* parallel bilayer of SnSe2 in AbC CaB stacking, sites lettered from the bottom, anions in capitals: optB86b-vdW (remark: not checked against measurements; sensitive to the choice of valence shells) total energy referenced to the AbC AbC stacking order 101.44 meV per unit cell, van der Waals gap (distance between facing atomic planes) 3.740 Å
* parallel bilayer of HfSe2 on ZrSe2 midway between AbC AbC and AbC BcA stacking, sites lettered from the bottom, anions in capitals, strained to a common lattice: rev-vdW-DF2 in Quantum ESPRESSO on VASP's geometries (remark: not checked against measurements; sensitive to the choice of valence shells) total energy referenced to the AbC AbC stacking order 28.40 meV per unit cell
* parallel two-layer stack with HfS2 (AbC) below and PtSe2 (BcA) above, sites lettered from the bottom, anions in capitals, strained to a common lattice: optB86b-vdW (remark: not checked against measurements; sensitive to the choice of valence shells) total energy referenced to the AbC AbC stacking order 17.05 meV per unit cell, van der Waals gap (distance between facing atomic planes) 3.083 Å
* parallel-stacked bilayer HfS2 in the AbC BcA configuration, sites lettered from the bottom, anions in capitals: DFT-LDA (remark: not checked against measurements) total energy referenced to the AbC AbC stacking order 36.44 meV per unit cell, van der Waals gap (distance between facing atomic planes) 2.988 Å, interlayer shear phonon frequency with the layers treated as rigid 8.0 cm-1, out-of-plane rigid-layer mode frequency 30.6 cm-1